1. methylated amorphous SiO2 (a model of SiOCH), with 2.8 Si-CH3 and 1.4 OH per nm², H2 adsorbed on a full inhibitor layer of bis(dimethylamino)dimethylsilane (bound by SiMe2(NMe2)2 + H* → SiC4H12N* + C2H7N; 0.7 per nm²), 1.45 nm² cell: r2SCAN+rVV10 (remark: one patch of a glass that a learned potential made; the slab may have a lower form) shortest H–O distance between the molecule and the surface (H in the molecule, O in the surface) 2.84 Å, Bader net charge of the adsorbate 0.00 e
2. the reaction Hacac* → acac* + H* on Mo(111), Hacac: acetylacetone (enol), acac: acetylacetonate: rev-vdW-DF2 O-H bond length in the transition state (breaking bond) 1.32 Å, magnitude of the imaginary frequency at the transition state in the rigid-slab approximation 1351 cm-1, net atomic Bader charges summed over the adsorbate in the transition state -1.50 e, zero-point energy correction to the forward activation energy -0.19 eV
3. 2H-MoS$_2$, point defect Na$_{\mathrm{i}}$, dopant-favourable growth limit, μ_Na − μ_Na(elemental) = -1.31 eV: r2SCAN+rVV10 with HSE06 band edges + a hydrogenic model with r2SCAN's band mass (remark: a lower state may be missing; not checked against measurements) formation energy E$_f$ of the defect with charge 0 for a Fermi level at the top of the valence band 1.43 eV
4. Σ3 (111) symmetric tilt grain boundary about the [1$\bar{1}$0] axis in CsCl-type NiAl, with Co substituting for Al, solute coverage of 7.04 nm⁻²: PBEsol + Landauer transport (remark: the same calculation in r2SCAN missed its lab check on pure metals' clean boundaries; the functionals differ widely on the added resistance; what a magnetic solute adds depends strongly on the functional; may not be converged) spin-up specific resistance 2.19 fΩ m², spin-down resistance-area product 4.07 fΩ m²
5. a-In–Ga–Zn–O with cation ratio In:Ga:Zn = 1:1:2, In atom (bonded to 6 O; to 5 O without the defect; 2.55 Å from the defect) at an O vacancy (charge +2; the missing O was bonded to 2 In and 2 Zn; nearest metals Zn at 2.1 Å, In at 2.1 Å, In at 2.5 Å, Zn at 2.7 Å and Zn at 3.3 Å): r2SCAN (remark: not checked against measurements; a learned potential made the glass; without the cell's charged background, about 0.2 eV higher per unit of positive charge; with the core hole its sign may differ) initial-state In 1s core-level binding energy shift relative to the In average in the defect-free film 0.41 eV, initial-state chemical shift of the In 1s XPS binding energy from the same atom's defect-free value 0.27 eV
6. Pb adatom on suspended graphene containing a divacancy (DV): r2SCAN+rVV10 (remark: this method missed its lab check; the highest hop lies on one face, not in the crossing) energy at the penetration transition state, referenced to the free atom -1.63 eV, energy change on moving one Pb atom from the bulk to the transition state for crossing the sheet 1.47 eV, energy relative to an adatom on the pristine sheet at the transition state for passing through -1.16 eV
7. gaseous Se(NH2)⁻, singlet, anion of: amidoselenium: ωB97X-D3(BJ) Hirshfeld atomic charge of Se -0.74 e, amido ligand charge (Hirshfeld) -0.26 e
8. Zn and Ta co-doped wurtzite AlN (16.7% and 8.33% of cation sites, respectively), zero pressure, single Al$_{36}$Zn$_8$Ta$_4$N$_{48}$ SQS realization, lowest switching path found with all atoms free to move independently, 48 f.u.: HSE06 on r2SCAN+rVV10 geometries (remark: not checked against measurements) activation barrier for ferroelectric switching 77.8 meV per formula unit
9. gas-phase reaction Ru(EtCp)(dmpd) → Ru(EtCp) + dmpd, dmpd: 2,4-dimethylpentadienyl: a collision-limit estimate on ωB97M(2)//PBE0-D3(BJ) with Lindemann falloff (remark: not checked against measurements; far from the other functionals) log k upper limit (base 10, k in s⁻¹) at 300 °C and 100 Pa N$_2$ -29.2
10. reaction Rh(CH2CHCHCH2)(Cp)* + O* → Rh(CH2CHCHCH)(Cp)* + OH* on Rh(111): harmonic transition-state theory on RPBE//rev-vdW-DF2 log10 of the forward rate constant in site⁻¹ s⁻¹ at 200 °C and unit coverages -4.7, log10 of the forward rate constant in site⁻¹ s⁻¹ at 300 °C and unit coverages -1.7, log10 of the forward rate constant in site⁻¹ s⁻¹ at 400 °C and unit coverages 0.5, log10 of the reverse rate constant in s⁻¹ at 300 °C, per site at unit coverages -5.4
11. reaction Ru(dmbd)(CO)3* + O* → Ru(CO)3* + CH3C(CH2)C(CH2)(CH3)O* on Ru(0001) precovered with 5.0 O per nm², 1.59 nm² cell, dmbd: 2,3-dimethylbutadiene: harmonic transition-state theory on rev-vdW-DF2 (remark: this method missed its lab check on clean surfaces' barriers; only an estimate, as no saddle converged; may be too fast, as any rise to the separated fragments isn't counted) log10 of the forward rate constant in site⁻¹ s⁻¹ at 200 °C and unit coverages -21.6, log10 of the forward rate constant in site⁻¹ s⁻¹ at 300 °C and unit coverages -15.0, log10 of the forward rate constant in site⁻¹ s⁻¹ at 400 °C and unit coverages -10.4
12. O-vacancy defect near the interface of an amorphous Al$_2$O$_3$ film on amorphous InGaZn$_4$O$_7$, 0.2 Å into the amorphous InGaZn4O7 from interface 2, total charge 0, reaction: the O vacancy + H2 → 2 H on its cations: RPBE (remark: one path at one site in one model; not checked against measurements) energy change from the isolated neutral site and gaseous H$_2$ to the initial state 0.69 eV, E$_{TS}$ relative to neutral site + H$_2$(g) 1.49 eV, ΔE$_{FS}$ vs. neutral site + H$_2$(g) 0.56 eV